compound, symmetry, functional, calculated minimum direct band gap [eV]
cesium lead bromide, "Cmcm, #63", DFT (PBEsol), 2.714